First-principles data

GaAl5P5As (#8), (001) plane strained biaxially by -1% by HISS → calculated band gap 2.36 eV
MoCu3 (#225) by HSE06 → calculated band gap 0.00 eV